Computed values

| Crystal | Space group | System | Method | Result |
|---|---|---|---|---|
| C₂Mg | P4₂/mnm | biaxial ε∥ = +0.5%, (001) plane | PET-OMat-S (machine-learned potential) | strain energy per atom 0.443 meV/atom; average in-plane normal stress (+ tensile, − compressive) 1.089 GPa |
| AuGeSc | F-43m | [111] axis strained by +1.6%, remaining dimensions unchanged | DFT-LDA | strain energy per atom 3.010 meV/atom; uniaxial stress (tension positive) 3.142 GPa |
| As₂Nb | C2/m | biaxial ε∥ = +0.5%, (001) plane | optPBE-vdW | strain energy per atom 0.675 meV/atom; average in-plane normal stress (+ tensile, − compressive) 1.306 GPa |
| MgSSe₄Zn₄ | I-4m2 | [001] axis strained by +2%, remaining dimensions unchanged | vdW-DF3-opt2 | strain energy per atom 1.600 meV/atom; uniaxial stress (tension positive) 1.618 GPa |
| CdCl₆RhTl | P312 | biaxial ε∥ = +0.5%, (10-10) plane | DFT (r2SCAN) | strain energy per atom 0.131 meV/atom; average in-plane normal stress (+ tensile, − compressive) 0.147 GPa |
| Ge₂SiSn | Pmm2 | uniaxial strain ε = -2.4% along [100] | hybrid DFT (HSE06) | strain energy per atom 5.781 meV/atom; uniaxial stress (tension positive) -3.207 GPa |
| AlB₂N₃ | Cm | +2% (001) biaxial strain, out-of-plane dimension fixed | rev-vdW-DF2 | strain energy per atom 11.10 meV/atom; average in-plane normal stress (+ tensile, − compressive) 9.931 GPa |
| Ge₇Si₃Sn₂ | P3m1 | shear strain of +3% between the [1-100] and [11-20] directions | GFN1-xTB (tight binding) | strain energy per atom 1.327 meV/atom; σ_shear 0.690 GPa |
| ClO₂Rb | Cmcm | biaxial ε∥ = +0.5%, (001) plane | DFT-LDA | strain energy per atom 0.147 meV/atom; average in-plane normal stress (+ tensile, − compressive) 0.257 GPa |
| AlO₄ScZn | R3m | uniaxial strain ε = +2.4% along [0001] | MACE-MPA-0 (machine-learned potential) | strain energy per atom 4.047 meV/atom; uniaxial stress (tension positive) 4.887 GPa |
| HfSe₃ | P2₁/m | shear strain of +2.25% between the [100] and [010] directions | r²SCAN+D3(BJ) | strain energy per atom 1.146 meV/atom; σ_shear 0.695 GPa |
| Li₃Se₂TaTe₂ | Cmm2 | [010] axis strained by +1.5%, remaining dimensions unchanged | DFT (PBEsol) | strain energy per atom 0.378 meV/atom; uniaxial stress (tension positive) 0.250 GPa |
| MgHg6Te7 | R3m | +0.8% uniaxial strain along [0001] | PET-MAD-S 1.6+D3(BJ) (machine-learned potential) | strain energy per atom 0.395 meV/atom; uniaxial stress (tension positive) 0.407 GPa |
| Al₂S₄Sr | I422 | biaxial ε∥ = -0.8%, (110) plane | DFT-LDA | strain energy per atom 1.035 meV/atom; average in-plane normal stress (+ tensile, − compressive) -0.881 GPa |
| HgMgSe₂ | I-42d | uniaxial strain ε = -2% along [001] | DFT (PBEsol) | strain energy per atom 0.803 meV/atom; uniaxial stress (tension positive) -0.455 GPa |
| 2H-WSe2 | P63/mmc | +0.5% uniaxial strain along [11-20] | MACE-MPA-0+D3(BJ) (machine-learned potential) | strain energy per atom 0.294 meV/atom; uniaxial stress (tension positive) 0.906 GPa |